Computed values

We ran LAK on an O vacancy in a stack of monoclinic HfO₂(001) sandwiched between TaN(001) electrodes (in the m-HfO₂ dielectric, 8.9 Å from the terminating plane of the electrode at interface 2, first shell of 3 Hf, density per area 7.5×10¹³ cm⁻²) (remark: one site in one model; unstable Bader basins) and found that its Bader charge transfer from defect to electrode, in electrons gained by the electrode is 0.00. We ran LAK on Al substituting for Hf in a Ti₃AlC(001)/monoclinic HfO₂(001)/Ti₃AlC(001) stack (2.8 Å from the outer electrode plane, interface 1, nearest neighbours 6 O, 7.5×10¹³ per cm²) (remark: one site in one model) and found that its Bader charge transfer from defect to electrode, in electrons gained by the electrode is -0.13 and its net atomic charge of Al from Bader analysis is 2.58 e. We ran LAK on V_O defect in a stack of a-Al₂O₃ sandwiched between TiN(001) electrodes, with added O at an areal density of 5.2 nm⁻² (distance to the outermost electrode plane 1.9 Å, interface 1, neighbours: 2 Al, 1 Ti, sheet density 8.6×10¹³ cm⁻²) (remark: one site in one model) and found that its Bader charge transfer from defect to electrode, in electrons gained by the electrode is 0.77. We ran HSE06 on interstitial N in a heterostructure of monoclinic HfO₂(010) between Pt(111) electrodes (1.2 Å from the outermost electrode layer at interface 1, areal density 9.4×10¹³ cm⁻²) (remark: one site in one model; run without spin) and found that its Bader charge transfer from defect to electrode, in electrons gained by the electrode is -0.88 and its net atomic charge of N from Bader analysis is -1.03 e. We ran r²SCAN on the O vacancy in TaN(001)/a-Al₂O₃/TaN(001) (distance to the outermost electrode plane 2.1 Å, interface 2, neighbours: 3 Al, 1 Ta, sheet density 8.0×10¹³ cm⁻²) (remark: one site in one model; the defect moves or rebonds away from this site) and found that its Bader charge transfer from defect to electrode, in electrons gained by the electrode is 1.30 and its closest Al···Ta contact across the vacant site is 2.79 Å. When an O vacancy in a stack of monoclinic HfO2(010) between W(110) electrodes with 5.6 more O per nm² (1.8 Å from the electrode's outer plane at interface 1, at a site bonded to 2 Hf + 2 W, 9.4×10¹³ per cm²) is calculated with LAK (remark: one site in one model), the Bader charge transfer from defect to electrode, in electrons gained by the electrode is 1.21. We ran LAK on La on Hf's site in a stack of amorphous HfO2 and amorphous SiO2 between TiN(001) electrodes with 1.7 more O per nm² (interface 1 (with the amorphous HfO₂), 2.9 Å from the electrode's outermost plane, site with 1 N + 6 O neighbours, 8.6×10¹³ per cm²) (remark: one site in one model) and found that its Bader charge transfer from defect to electrode, in electrons gained by the electrode is -0.51 and its net atomic charge of La from Bader analysis is 2.11 e. We ran PBEsol on O vacancy in amorphous Al₂O₃ stack with Ru(0001) electrodes (distance to the outermost electrode plane 2.2 Å, interface 2, neighbours: 2 Al, 1 Ru, sheet density 10.5×10¹³ cm⁻²) (remark: one site in one model) and found that its Bader charge transfer from defect to electrode, in electrons gained by the electrode is 1.18.